According to RPBE//r²SCAN+rVV10, the reaction HF(g) → HF(surface, split or whole) on initially bare rutile SnO2(110), after adsorbing 0.8 HF per nm² (1.29 nm² cell) (remark: not checked against measurements; sensitive to the slab's thickness) has a ΔEr averaged over coverage from 0 to this value of -1.49 eV.
According to rev-vdW-DF2, an antiparallel bilayer of MgCl2 midway between AbC AcB and AbC BaC stacking (sites lettered from the bottom, anions in capitals) (remark: not checked against measurements) has an E_tot − E_tot(AbC AcB stacking) of 9.33 meV per unit cell and a van der Waals gap (distance between facing atomic planes) of 3.192 angstrom.
At the r²SCAN with HSE06 band edges level, Ti substituting for Cu in cuprite (Cu2O) (remark: such peaks were too low in GaN; this method missed its lab check on levels) shows a peak emission energy Eem for hole capture at charge 0 (if radiative) of 0.63 eV.
At the TASK level, V_O with added H near the a-HfO2/a-Al2O3 interface (5.0 Å into the amorphous Al2O3 from interface 1) (remark: one site in one model; the passivant doesn't stay bonded at the defect; includes a wider rearrangement of the stack; an unsure charge correction; its depth differs with its charge; the same calculation in HSE06 missed its lab check) shows a defect level (+3/+1) above EV of a-HfO2 of 2.43 eV.
According to HSE06-D3(BJ)//r²SCAN+rVV10, the reaction Mn* + 2 Cl* + 2 HNMe2(g) → Mn vacancy + Mn(NMe2)2(g) + 2 HCl(g) at a top Mn atom (originally bonded to 5 Cl) on (10-14)-oriented MnCl2 surface (1.58 nm² cell) (remark: r2SCAN+rVV10 missed its lab check on which materials etch) has an overall reaction energy per atom removed of 5.86 eV.
At the DD-PBE0 on HSE06 geometries level, Mg on Zr's site next to a vacancy of O in monoclinic ZrO2 [P21/c] (charge -1, spin 1/2, on the O site with 3 Zr at a mean 2.09 Å, about C1 symmetry, nucleus: Zr with 6 O at 2.04 to 2.26 Å, with the most spin) (remark: hardly checked against measurements for such a metal; much of the isotropic part may be the PAW potential's error; the isotropic part is numerically unsure by about 3 MHz; the orbital term is left out, and may be large; the isotropic part lacks core polarization) shows an a_iso(⁹¹Zr) of -92.6 MHz.
According to r²SCAN ΔSCF on r²SCAN+rVV10 geometries, a surface Ga atom (bonded to 3 N, and to N of the adsorbate; level with the adsorbate-free surface's top heavy atom; Ga-N 1.86 to 1.96 Å, Ga-adsorbate N 2.01 Å) beside intact adsorbed Sn(NMe2)4 on clean (10-10)-oriented GaN surface (coverage 1.01 per nm²) (remark: its lab check passed, but had no case like this) has a gallium 2p3/2 core-electron binding energy shift (ΔCEBE) from the same level in the substrate of -0.01 eV, a Ga 2p3/2 initial-state shift vs. the substrate line of -0.09 eV and a final-state contribution to the Ga 2p3/2 core-level shift relative to the substrate peak of 0.08 eV.
According to PBEsol, polar o-HfO2 with 12.5% of the cations replaced by Al and 3.12% of the O sites left vacant as compensation (clamped to the polar phase's (001) plane at +2% biaxial strain, in its own lowest orientation, one quasi-random Hf28Al4O62 cell) (remark: not checked against measurements; the best-oriented polar phase is strongly distorted) has a smallest pseudocubic lattice constant of 4.933 angstrom, an intermediate edge length of the pseudocubic cell of 5.076 angstrom and a longest pseudocubic lattice parameter of 5.348 angstrom.
According to rev-vdW-DF2, Yb2(C5H5)4(NH2)2 in the solid state (molecular crystal, space group I222) has an average ytterbium–carbon bond length of 2.618 angstrom, an average ytterbium–nitrogen bond length of 2.298 angstrom, a ⟨d(Yb–Yb)⟩ for bridged pairs of 3.474 angstrom, a min. intermol. C-H dist. of 2.58 angstrom, a shortest nonbonded H...H distance between molecules of 2.27 angstrom and a shortest nonbonded C...C distance between molecules of 3.58 angstrom.
According to ωB97X-D3(BJ), the gas-phase reaction WCl5 + SiH3OH → W(OSiH3)Cl4 + HCl (second reactant: a molecular model of a lone silanol, in its smallest model; surface modeled: silica) has a bond length r(W–Cl) (reactant 1, reacting bond) of 2.30 angstrom, a W–Cl Mayer bond order in the first reactant (reacting bond) of 1.10, an atomic charge of W in the first reactant from Hirshfeld population analysis of 0.51 e, a separation between the H and O atoms of the second reactant's reacting bond of 0.96 angstrom and a Mayer bond order (MBO) of the reactive H–O bond in the second reactant of 0.94.
According to r2SCAN, a Ge vacancy near the SiO2/Si0.5Ge0.5(001) interface (Si0.5Ge0.5 strained to Si) (6.4 Å into the Si0.5Ge0.5 from interface 1, at a site bonded to 2 Ge + 2 Si) (remark: one site in one model; a nearby site is lower; a lower state of another sort isn't counted; the same calculation in HSE06 missed its lab check) has an effective Hubbard correlation energy U of the defect at charge 0 of 0.42 eV, an effective Hubbard correlation energy U of the defect at charge -1 of 0.35 eV and an effective Hubbard correlation energy U of the defect at charge -2 of 0.42 eV.
At the rev-vdW-DF2 level, an ordered monolayer of the alkyne C14H26 (R-C≡CH → RCC* + ½ H2, R = dodecyl) on (111) face of bare nickel (3.85 molecules per nm², 1 per cell) (remark: this kind of calculation missed its lab check) shows a molecular layer thickness, taken as the vertical distance from the uncoated surface's top atom to the layer's top atom, H not counted of 12.4 angstrom.
At the LAK on r²SCAN+rVV10 geometries level, 2H-MoTe2 (P63/mmc) with Hf on 4.17% of the Mo sites (5.4×10²⁰ cm⁻³) (bulk layered crystal, periodic array of neutral dopants, at the undoped r2SCAN+rVV10 lattice, site symmetry mm2, no spin-orbit coupling) (remark: not checked against measurements; another form is close in energy, and other methods may prefer it) shows a Hf character at the bottom of the conduction band of 0.6 % and a conduction band edge spin splitting (minority minus majority) of 0.071 eV.
At the r²SCAN+rVV10 level, the reaction Zr(C2H5)2* + F* + Zn(C2H5)2(g) → Zr(C2H5)3* + ZnF(C2H5)(g) at a top Zr atom (originally bonded to 6 F) on (-111) face of β-ZrF4 (1.80 nm² cell) (remark: not checked against measurements) shows a ΔE_uptake of the ligand of 2.01 eV.
At the PBEsol on r²SCAN+rVV10 geometries level, a vacuum-separated Hf0.5Zr0.5O2 (001) slab containing 2 cation layers and constructed from the monoclinic structure (space group P21/c) (Hf and Zr in alternate planes, with 2 H2O taken up on each face per 27 Å² cell) (remark: not checked against measurements) shows a ΔE vs. bulk m-phase (P21/c) and free H2O at 0 K of -115.7 meV per cation.
According to r2SCAN, (100) cleavage through a layer of substitutional Zn on Mo sites in Mo [Im-3m, #229] (2.52 Zn per nm² or 1 per 4 primitive cells of the plane, neutral cell, cut between atomic planes 1.58 Å apart) (remark: r2SCAN probably overstates the clean faces' magnetism) has a maximum local magnetic moment at a rigid opening of 2.2 Å of 0.94 Bohr magnetons and a max. atomic magnetic moment (rigid cleavage, fully separated) of 1.08 Bohr magnetons.
At the level of a collision-limit estimate on CCSD(T)//PBE0-D3(BJ), the gas-phase reaction NiCl2(py) → NiCl2 + pyridine (py: pyridine) (remark: not checked against measurements; the program warned about an electronic state) shows a log10 k∞ (s⁻¹), upper bound, 200 °C of 1.8, a log10 k∞ (s⁻¹), upper bound, 300 °C of 4.5 and a log10 k∞ (s⁻¹), upper bound, 400 °C of 6.4.
According to ωB97X-D3(BJ), the protonolysis reaction Ir(OH)3F3(g) + H2O(g) → Ir(OH)4F2(g) + HF(g) has an activation entropy relative to infinitely separated reactants at 298 K and 1 bar, quartet path of -137.1 J/(mol K) and a zero-point contribution to the activation enthalpy from separated reactants, quartet path of 2.6 kJ/mol.
According to HSE06 ΔSCF on r²SCAN+rVV10 geometries, a C atom (in C2H6NZr; bonded to 3 H and N; one of 2 alike) of the adsorbed product of the step O-H* + (O)2Zr(NMe2)2* → (O)3Zr(NMe2)* + HNMe2 (earlier: Zr(NMe2)4 binds at O-H and loses NMe2 as HNMe2, then the grafted group loses NMe2 as HNMe2 to another O-H) on amorphous SiO2 with 4.1 OH per nm² (coverage 0.69 per nm²) (remark: its lab check passed, but had no case like this; one small patch, and a learned potential made the glass; the surface is metastable, as it has a lower form; the product may have lower forms) has a BE(C 1s) relative to E_vac of the surface prior to adsorption (single-line experimental calibration) of 291.49 eV.
At the LAK on r²SCAN geometries level, an In atom (bonded to 6 O; 3.47 Å from the defect) at an O vacancy holding one H (charge -1; as H on metal; the missing O was bonded to 2 In and 1 Ga; nearest metals Ga at 1.9 Å, In at 2.3 Å, In at 2.5 Å, In at 3.6 Å and Ga at 3.7 Å) in non-crystalline In-Ga oxide of metal composition In:Ga = 1:1 (remark: such values missed their lab check, which had only other elements; a learned potential made the glass; it may ionize in a larger cell; metals trap two of the electrons, and in HSE06 such forms are almost never as stable as charge +1) shows a ¹¹⁵In C_Q of 189 MHz.
At the r2SCAN level, In-substituted Si3Ge (P-4m2, 3.12% of Ge atoms replaced, dopant density 3.8×10²⁰ cm⁻³) (ordered alloy, periodic array of neutral dopants, at the undoped r2SCAN lattice, no spin-orbit coupling) (remark: the same calculation in HSE06 missed its lab check) shows an optical effective mass of holes m*_opt of 0.348 m_0 and an ωp (unscreened) of 1.22 eV.
According to RPBE//r²SCAN+rVV10, rearranged, initially bare β-Si3N4(0001) with 2.0 N/nm² each replaced by 3 Br (1.50 nm² cell) (remark: a rebuilt layer, which a real surface needn't reach) has a shift of the vacuum level from the unmodified surface, relative to the potential deep in the slab of 0.25 eV.
According to harmonic transition-state theory on RPBE//rev-vdW-DF2, the reaction (CH3)2NNH2* → N(CH3)2* + NH2* on Ru(0001) precovered with 1.9 chd per nm² (1.59 nm² cell, chd: 1,3-cyclohexadiene) (remark: any barrier to entering the layer is left out; may be too fast, as any rise to the separated fragments isn't counted) has a log10(sr) at 300 °C, with sr the reactive sticking coefficient without blocking by the layer of -9.1.
At the rev-vdW-DF2 level, an ordered monolayer of the carboxylic acid C8H8O2 (R-COOH → RCOO* + ½ H2, R = benzyl) on (111) face of bare iridium (5.24 molecules per nm², 2 per cell) (remark: this kind of calculation missed its lab check; such changes were mostly too negative) shows a work function shift relative to the uncoated surface of -2.11 eV.
According to PBEsol + non-self-consistent spin-orbit coupling on rescaled r²SCAN geometries, a free-standing 0.43 nm diameter [111] nanowire of TaC [Fm-3m] (10 atoms per repeat, as Ta5C5, 300 K, current along the wire) (remark: not checked against measurements; partly reconstructed from the ideal cut; very sensitive to the Fermi level; run without spin, though it may be magnetic) has a G_ball (ΔEF = -0.2 eV) of 1.99 G₀, a G_ball (ΔEF = -0.1 eV) of 1.82 G₀, a G_ball (ΔEF = +0.1 eV) of 1.00 G₀ and a G_ball (ΔEF = +0.2 eV) of 0.999 G₀.
According to r2SCAN, an O vacancy defect adjacent to a Si-on-Hf antisite defect in zircon-type HfSiO4 (charge +2, atom: O with 2 Si at 1.66 to 1.76 Å and 1 Hf at 2.32 Å, 4.3 Å from the defect) has a ground-state Bader charge of O of -1.61 e and a defect-induced change in the Bader charge on oxygen of -0.13 e.
According to detailed balance with unit sticking on rev-vdW-DF2, AlCl adsorbed on Al/Cu-terminated θ-CuAl2(101) (remark: this method missed its lab check on binding energies) has a log₁₀ of the desorption rate coefficient in s⁻¹ at 200 °C of -3.9, a log₁₀ of the desorption rate coefficient in s⁻¹ at 300 °C of -0.6 and a log₁₀ of the desorption rate coefficient in s⁻¹ at 400 °C of 1.8.
According to PBEsol on r²SCAN geometries, substitutional rhenium on an titanium site in a-Ti38B25N37 (mean over sites) (remark: not checked against measurements; a learned potential made the glass) has a substitution energy relative to bulk Re and bulk Ti of 2.85 eV.
At the HSE06 ΔSCF on r²SCAN geometries level, a Ga atom (neighbours O at 1.78, 1.90 and 1.97 Å; H at 1.54 Å; nearest metal Ga at 2.94 Å; 1.54 Å from the defect) at an O vacancy with one H 4.3 Å away (charge +1; as H on metal; the missing O was bonded to 1 In and 2 Ga; the metals nearest to the vacant site are Ga at 1.9 Å, In at 2.0 Å, Ga at 2.3 Å, In at 2.9 Å and Ga at 3.5 Å) in amorphous In-Ga oxide (In:Ga = 1:2) (remark: not checked against measurements; a learned potential made the glass; without the cell's charged background, about 0.2 eV higher per unit of positive charge) shows an EB(Ga 2p) − ⟨EB(Ga 2p, defect-free film)⟩ of -0.05 eV.
At the HSE06 level, Ru on Al's site in Al7BN8 [Cm] (an ordered alloy, on the 4b site with 4 N neighbours at a mean 1.90 Å, with the pure elements as reservoirs) (remark: a hybrid suits this metal reservoir poorly; not checked against measurements) shows a formation energy at the VBM for charge state -1 of 8.77 eV, a formation energy at the VBM for charge state -2 of 12.79 eV and a formation energy at the VBM for charge state -3 of 17.08 eV.
According to DD-PBE0 on HSE06 geometries, Ge on Al's site next to Hf on Al's site in alpha-Al2O3 [R-3c] (charge +1, spin 1/2, about C3 symmetry, nucleus: O with 2 Al at 1.83 Å and 1 Hf at 2.06 Å, 2.34 Å from the atom with the most spin, mean of 3 alike) (remark: this charge is never the stable one) has a ¹⁷O isotropic hyperfine coupling constant of -80.4 MHz, a uniaxial hyperfine constant b of the oxygen-17 nucleus (A∥ = a + 2b) of -18.4 MHz, a ¹⁷O CQ of -2.52 MHz and a N↑ − N↓ in the atom's Voronoi cell of 0.113 electrons.
At the LAK with a full core hole on r²SCAN geometries level, an O atom (neighbours Ga at 1.98 Å (which has 4 O), In at 2.15 Å (5 O), In at 2.22 Å (5 O), In at 2.27 Å (5 O); 2.7 Å from the defect) at an O vacancy (charge 0; the missing O was bonded to 4 In; nearest metals In at 1.5 Å, In at 2.2 Å, In at 2.2 Å, In at 2.5 Å and In at 3.7 Å) in non-crystalline In-Ga oxide of metal composition In:Ga = 3:1 (1 eV broadening, energy scale calibrated to ZnO's measured peak) (remark: not checked against measurements; a learned potential made the glass) shows a peak absorption cross section at the oxygen K edge (1st peak out of 2) of 0.80 Mb and an absolute height of the 2nd of 2 peaks in the oxygen K-edge absorption spectrum of 0.88 Mb.